Formula  Space group  Case  Functional  Remark  Result
Sr₂OBr₂  Cmmm  -  r2SCAN meta-GGA  -  formation energy per atom -2.58 eV per atom
InGaS₂  R3m  -  PBEsol+D3(BJ)  -  V/N 22.3 Å³/atom
KScZr₂O₆  Amm2  -  revTPSS  -  calculated energy gap 3.52 eV
SnSSe  -  two-dimensional structure  DFT (PBEsol)  -  lattice parameter a 3.720 angstrom; mean NN distance 2.623 angstrom; height difference Δz between the highest and lowest atoms 3.061 angstrom; shortest S–X distance (X in the first shell) 2.593 angstrom; longest S–X distance (X = first-shell neighbor) 2.593 angstrom
PdNiGe₂  P2₁/m  -  SevenNet-l3i5 (machine-learned potential)  -  V/N 15.3 Å³/atom
Cd₂SeTe  P3m1  +3% biaxial strain in the (0001) plane, other dimensions held  bond-order (force field)  -  lowest optical phonon frequency at Γ (imaginary shown as negative) 56.43 cm⁻¹
CaCuS2  P4/mmm  -  MACE-MPA-0 (machine-learned potential)  -  V/N 20.3 Å³/atom
GaAlN₂  P3m1  -1% biaxial strain in the (0001) plane  DFT (PBEsol)  -  static dielectric constant 9.2
moissanite-6H (SiC)  -  -  r²SCAN+rVV10  doubtful: it includes the strain energy of another functional's geometry  ΔE relative to P3m1 -880.0 meV atom⁻¹
Sn3In  Pm-3m  -  PET-MAD-S 1.6 (machine-learned potential)  without LO-TO splitting  highest optical phonon frequency at Γ 87 cm⁻¹
Hf₂SSe₃  P3̄m1  -2% biaxial strain in the (0001) plane  PBE+D3(BJ)  -  elastic strain energy 9.184 meV atom⁻¹; mean in-plane stress σ∥ (positive = tensile) -2.991 GPa
Cd₃S₂Te  P3m1  -  DFT (PBE)  -  lowest optical phonon frequency at Γ (imaginary shown as negative) 29.31 cm⁻¹
Ga₂B₃N₃As₂  Cm  at 2 GPa  DFT (PBE)  -  longest B–X distance (X = first-shell neighbor) 1.678 angstrom; (V − V0)/V0 -1.260 %
AlAgCu  Imma  on the lattice of MgAgCu  rev-vdW-DF2  -  density of states N(E) averaged over approximately EF ± 0.2 eV 0.303 states/eV per atom
KLaTe2  R-3m  -  DFT (PBEsol)  -  static dielectric constant 13.0
TiV₂NbO₈  Cmm2  -  DFT (PBE)  -  net magnetic moment μ 0.25 Bohr magnetons per atom